Calculated properties

scalar-relativistic Hartree-Fock run on isolated neutral Al–Ga diatomic system, pair energy minus the sum of the isolated-atom energies, lowest state found (remark: not checked against measurements) finished: E_int at R = 0.5 Å = 798.1 eV, E_int at R = 0.6 Å = 471.3 eV, E_int at R = 0.7 Å = 279.5 eV, E_int at R = 0.8 Å = 164.4 eV, E_int at R = 0.9 Å = 100.5 eV, E_int at R = 1 Å = 64.45 eV
r2SCAN run on wurtzite Al0.83Sc0.17N with charge-compensating vacancies on 4.17% of cation sites and 4.17% of N sites, no applied stress, one SQS realization with cell contents Al38Sc8N46 (remark: the same calculation in r2SCAN+rVV10 missed its lab check) finished: ε∞ perpendicular to c = 4.71, electronic dielectric constant along [0001] = 4.83
ωB97M-V with measured sublimation enthalpies run on the reaction Ru(MeCp)2(g) + 6 N2H4(g) → Ru(s) + 12 HCN(g) + 13 H2(g) (remark: this method missed its lab check) finished: reaction enthalpy ΔH at T = 298 K = 10.29 eV
r²SCAN+rVV10 run on Ge(100)-(2×1) with 0.5 ML OH and 0.5 ML H (one of each on every dimer, OH all on one side of the row), gain peak (mostly the O-H stretch of OH bonded to Ge) in the infrared difference spectrum (after less before, reacting groups only, field normal to the surface, 20 cm-1 line width) of the step O-H* + SiMe3(NMe2) → O-SiMe3* + HNMe2, computational cell 1.3 nm² in area (remark: the product may have lower forms) finished: harm. freq. = 3781 cm^-1
rev-vdW-DF2 run on Al–N(CH3)2 bond cleavage in Al(N(CH3)2)(Cp)* to give Al(Cp)* and N(CH3)2* on the Al/Ni-terminated (110) surface of NiAl (remark: this method puts whole depositions too far uphill) finished: reaction energy for separately adsorbed reactants and products = 0.38 eV
r²SCAN+rVV10 run on Si(100)-(2×1), with one H on each dimer atom, etch step (*Si)2(*SiH)GeF + HF(g) → (*Si)(*SiH)GeF2 + *SiH (HF breaking the Ge-Si back bond; Ge in place of the reacting Si atom), 1.18 nm² cell (remark: this method missed its lab check on barriers) finished: Ea from the adsorbed state = 1.85 eV, relative energy of the transition state, with the separated reactants as zero = 1.29 eV, reverse barrier = 1.36 eV
DD-r²SCAN run on cassiterite (stannic oxide), H–vacancy defect pair (H_{i}–V_{Sn}), ground-state configuration in each charge state (remark: the supercell may bias an open shell's anisotropy; not checked against measurements) finished: lowest principal value of the force dipole tensor at defect charge q = -2, Fermi level at the top of the valence band (positive when it dilates the crystal) = 1.8 eV, P2 (principal elastic dipole components ordered P1 ≤ P2 ≤ P3, positive = expansive), q = -2, EF = E_VBM = 6.7 eV, most positive principal value of the elastic dipole tensor for charge state -2, Fermi level pinned at the VBM (positive for an expansive defect) = 16.0 eV
PBEsol run on wurtzite AlN alloyed with In at 33.3% of the cation sites, (0001) film, +3% biaxial strain, one Al32In16N48 SQS, single-domain (remark: not checked against measurements) finished: piezoelectric constant e33 = 1.87 C/m2, piezoelectric constant e31 = -0.43 C/m2, piezoelectric constant e15 = -0.22 C/m2, thin-film piezoelectric stress constant e31,f (clamped) = -1.15 C/m2
RPBE//r²SCAN+rVV10 run on hydroxylated wurtzite ZnO(0001) with 5.6 bridging OH/nm², reaction O-H* + GaMe3 → O-GaMe2* + CH4 (first ligand exchange), slab model with a 1.08 nm² lateral cell (remark: not checked against measurements; the polar slab has an unscreened field) finished: energy of the separated products relative to the separated reactants = -1.36 eV, energy of the adsorbed products relative to the separated reactants, before desorption = -0.86 eV, desorption energy of the volatile product = -0.50 eV
r2SCAN run on ZrO2:Sc,Mo (6.25 and 3.12 cat%, respectively) in the monoclinic P21/c phase, no applied stress, one SQS realization with cell contents Zr29Sc2MoO64 (remark: not checked against measurements) finished: one third of the trace of the optical dielectric tensor = 4.95
RPBE//r²SCAN+rVV10 run on Br-covered RuAl(110) at a coverage of 8.0 Br atoms/nm², starting from the clean surface, reaction Br(g) → Br(surface), periodic surface cell, 1.00 nm² in area (remark: r2SCAN+rVV10 missed its lab check; r2SCAN+rVV10's magnetism here may be an artefact) finished: cumulative average reaction energy up to this coverage, starting from zero = -2.53 eV
r²SCAN+SOC run on RhB (space group P63/mmc) (remark: not checked against measurements) finished: spin-summed Fermi surface area = 16.6 Å⁻², Fermi velocity averaged over the Fermi surface = 8.65 ×10⁵ m/s, N(EF) = 0.126 states/(eV atom)
ωB97M-V//r²SCAN+rVV10 run on Si(001)-(2×1)-H surface, reaction SiCl2(g) + H* → SiHCl2* (insertion in a surface bond) at a surface Ge atom next to Ge, slab model with a 2.36 nm² lateral cell (remark: not checked against measurements) finished: Ea from the adsorbed state = 0.78 eV, ΔE‡ measured from the infinitely separated reactants = 0.29 eV, reverse barrier = 2.27 eV, overall energy barrier (largest rise from any state to a later one) = 0.78 eV
rev-vdW-DF2 run on CHCHCH adsorbed on the N/Ti termination of TiN(100) (remark: this method missed its lab check) finished: formation energy referenced to gas-phase CH4 and H2 = 4.73 eV
rev-vdW-DF2 run on decomposition of chemisorbed or physisorbed CH3O to surface-bound CH3 and O on Al/Co-terminated CoAl(110) (remark: this method missed its lab check) finished: forward barrier Ea,fwd, referenced to the adsorbed reactant = 1.43 eV
HSE06 run on ZnTe (space group F-43m), interstitial Ti (remark: a lower state may be missing; this method missed its lab check on levels) finished: luminescence band width at 300 K for capture of an electron by the defect with charge +2 = 0.21 eV
harmonic transition-state theory on rev-vdW-DF2 run on CH3C(C)NCCH* → CH3C(C)NC* + CH* on Co/Si-terminated CoSi(100) (remark: this method missed its lab check on barriers) finished: decadic logarithm of the forward rate coefficient in s⁻¹ at 200 °C = -0.1, decadic logarithm of the forward rate coefficient in s⁻¹ at 300 °C = 2.3, decadic logarithm of the forward rate coefficient in s⁻¹ at 400 °C = 4.0, 300 °C reverse rate constant per site at unit coverages, log10(k/s⁻¹) = 3.3
HSE06 ΔSCF on r²SCAN geometries run on zircon-type hafnium orthosilicate, O monovacancy, charge +2, atom: Hf with 7 O at 1.99 to 2.27 Å, 2.3 Å from the defect (remark: such values missed their lab check, which had only other elements; the frozen core may make Hf's shifts 10 to 20% too large) finished: Hf 4f core-level binding energy shift from the defect-free crystal = 0.86 eV
binary-encounter-Bethe (BEB) theory on Hartree-Fock orbitals with an ωB97M-V threshold run on gaseous Mo(PMe3), name: (trimethylphosphine)molybdenum (remark: not checked against measurements; Hartree-Fock's electronic state may differ from DFT's; a ground state's spin is unsure) finished: electron-impact ionisation rate coefficient for Maxwellian electrons at kT = 2 eV = 4.6e-15 m³/s, electron-impact ionisation rate coefficient for Maxwellian electrons at kT = 3 eV = 1.6e-14 m³/s, electron-impact ionisation rate coefficient for Maxwellian electrons at kT = 5 eV = 5.3e-14 m³/s, electron-impact ionisation rate coefficient for Maxwellian electrons at kT = 10 eV = 1.8e-13 m³/s
rev-vdW-DF2 run on decomposition of chemisorbed or physisorbed CH3CH(CH3)NCHCHN to surface-bound CH3CH(CH3)NCHCH and N on Ni/Si-terminated NiSi(111) (remark: this method missed its lab check) finished: forward barrier Ea,fwd, referenced to the adsorbed reactant = 1.08 eV
r2SCAN run on beta-gallia (space group C2/m), vacancy–Si defect pair (V_{Ga}–Si_{Ga}), charge -2, on the Ga site with 4 O at 1.84 to 1.87 Å, atom: Si with 6 O at 1.75 to 1.85 Å, part of the defect finished: QTAIM atomic charge of Si in the ground state = 3.23 e
r²SCAN+rVV10 run on the 180° domain wall on (21-30) in wurtzite BeO, an IDB* with a kink every 2½ cells, whose step moves those kinks, at -2% biaxial strain across the polar axis (remark: not checked against measurements; small changes of the gap are unreliable) finished: theoretical E_gap (of a single domain, on the supercell's k-mesh) = 8.8 eV, theoretical E_gap (with the walls, on the supercell's k-mesh) = 8.8 eV, ΔE_VBM relative to a single domain = -0.02 eV, conduction band minimum relative to that of a single domain = 0.00 eV
PBE0-D3(BJ)/SMD//B3LYP-D4 run on GeH(GeH3)F-GeH3 + CH3COOOH reaction (aqueous Ge-Ge oxidation, cluster model of Ge), 3 more waters included explicitly, 1 mol dm⁻³ etchant, oxidation proceeds stepwise (remark: this method missed its lab check; in ωB97M-V/SMD it lies below a neighboring minimum, so is no barrier from that side) finished: free energy of activation from the separated reactants to the first transition state at 25 °C (Ge–O bond formation with 2 hydrogen transfers) = 56.4 kJ/mol
r²SCAN-D4//ωB97X-D3(BJ) run on vapor-phase conversion of Ru(CO)3 into Ru(SiH3)2(CO)3 via Si2H6 oxidative addition (remark: the same calculation in ωB97M-V missed its lab check on transition metals' reaction enthalpies) finished: reaction enthalpy ΔHr (298 K) = -197.4 kJ/mol